DFT results

triclinic O$_{5}$Se$_{2}$Sr (P$\bar{1}$); DFT-r2SCAN; electron Fröhlich parameter α$_{e}$ 6.23; α$_{h}$ 8.17; average ħω_LO 44 meV
rhombohedral Bi$_{2}$Ge$_{3}$S$_{6}$ (R3m); HSE06 + SOC; intrinsic carrier conc. (T = 300 K) 6.2e+20 cm⁻³; intrinsic carrier conc. (T = 600 K) 6.3e+20 cm⁻³; intrinsic carrier conc. (T = 900 K) 6.8e+20 cm⁻³
tetragonal ordered Ba$_{0.75}$Ca$_{0.25}$F$_{2}$ (I4/mmm), calculated at 300 K; DFT-r2SCAN; frequency below which phonons contribute 50% of κ$_{L}$ in 100 nm grains 55 1/cm; frequency below which phonons contribute 90% of κ$_{L}$ in 100 nm grains 133 1/cm
orthorhombic Na$_{2}$PdSe$_{2}$ (sodium palladium selenide) (Cmc2$_{1}$), calculated at 300 K; DFT-r2SCAN; lattice heat conductivity 1.6 W/(m K); monoisotopic lattice thermal conductivity 1.7 W/(m K); lattice thermal conductivity of a polycrystal with 100 nm grains 1.4 W/(m K); lattice component of thermal diffusivity 0.94 mm²/s; heat capacity at constant volume (C$_{v}$) 1.76 MJ/(m³ K); heat-capacity-weighted anharmonic phonon linewidth as a percentage of frequency 3.9